We ran r2SCAN+U+rVV10 on MnWBr4 [C2] and found that its net magnetic moment μ is 0.00 Bohr magnetons per atom.
When L21 GaZrCo2 is calculated with r2SCAN meta-GGA, the maximum local moment m_max is 1.29 Bohr magnetons, the volume magnetization μ0M is 0.00 T, the absolute DOS spin polarization at EF is 0.0 % and the FM stabilisation energy against the most favourable competing order is -71 meV per magnetic atom.
We ran r2SCAN meta-GGA on Sr2As2O3Se2 [C2/c, monoclinic] and found that its net magnetic moment μ is 0.00 Bohr magnetons per atom.
When nickel sulphate [Cmcm, orthorhombic] is calculated with r2SCAN meta-GGA, the ρ is 4.03 g/cm3 and the E_coh is 4.57 eV atom⁻¹. When NiSO4 (Cmcm) is measured, the density is 4.01 g/cm³ (orthorhombic (I), X-ray density, X-ray diffraction).
We ran r2SCAN meta-GGA on SrP2N4 [C2, monoclinic] and found that its ρ is 3.96 g/cm3, its E_compound − E_competing phases is 41 meV/atom and its E_coh is 4.98 eV atom⁻¹.
We ran r2SCAN+rVV10 on Rb4HfSiS6 [Cm] (no spin) and found that its E_form is -1.48 eV atom⁻¹.
We ran the RPA on formation and cohesion (on PBEsol's orbitals) on Tl2RhLi [Fm-3m, cubic] and found that its compound formation energy from RPA total energies is -0.14 eV atom⁻¹ and its cohesive energy in the random-phase approximation is 2.93 eV atom⁻¹.
We ran r2SCAN+U on Fe2AgOF5 [Amm2, orthorhombic] and found that its mean atomic volume is 12.9 Å³/atom.
We ran r2SCAN meta-GGA on MgCu2O4 [P2/m, monoclinic] and found that its E_form is -1.18 eV atom⁻¹.
When LaAgO2 [P63/mmc, hexagonal] is calculated with GGA-PBE, the net magnetic moment μ is 0.00 Bohr magnetons per atom.
When As8P8Te4 [P-1] is calculated with r2SCAN meta-GGA, the calculated band-gap energy is 1.23 eV.
When BeCrF6 [R-3] is calculated with r2SCAN+U, the net magnetic moment μ is 0.25 Bohr magnetons per atom.
When InNi6Y12 [Im-3, cubic] is calculated with r2SCAN meta-GGA, the ρ is 5.53 g/cm3, the E_coh is 4.54 eV atom⁻¹ and the density of states at the Fermi level is 0.89 per eV per atom.
We ran r2SCAN+rVV10 on trüstedtite (trinickel tetraselenide) and found that its maximum local moment m_max is 0.42 Bohr magnetons, its volume magnetization μ0M is 0.04 T and its absolute DOS spin polarization at EF is 51 %.
We ran r2SCAN meta-GGA on Tc2YNaO6 [Pmc21, orthorhombic] and found that its ρ is 5.86 g/cm3, its E_compound − E_competing phases is -8 meV/atom and its E_coh is 5.79 eV atom⁻¹.
We ran r2SCAN meta-GGA on InLi4 [C2/m, monoclinic] and found that its mean atomic volume is 18.5 Å³/atom.